First-principles data

Calculations on a surface Si atom (bonded to 3 Si, and to Ga of the adsorbate; 0.2 Å below the adsorbate-free surface's top heavy atom) beside reacted GaMe3 (split into C2H6Ga (on Si) and CH3 (on Si)) on clean Si(100)-p(2×2) with buckled dimers (coverage 0.85 per nm²) with r2SCAN+rVV10 (remark: other products may be lower) yield a shortest Si–Si bond of 2.36 Å, a d_max(Si–Si) of 2.41 Å and a distance from surface Si to the bonded Ga atom of the adsorbate of 2.38 Å.